First-principles data

- gamma-AlTi (P4/mmm), uniaxial ε_[001] = -3%, ε⊥ = 0: BEEF-vdW (remark: without LO-TO splitting) highest Γ-point phonon frequency 334 cm^-1
- CoIrF6 (R-3), at 3 GPa: r²SCAN (remark: without LO-TO splitting) highest Γ-point phonon frequency 562 cm^-1